Simulation summary

Compound; Symmetry; System; Functional; Net spin on all the Mg atoms [electrons]; Net spin on all the O atoms [electrons]; Net spin on all the Sc atoms [electrons]
MgO; Fm-3m; Sc on Mg's site next to a vacancy of Mg, charge +2, spin 3/2, about C2v symmetry; HSE06; -0.06; 3.06; 0.00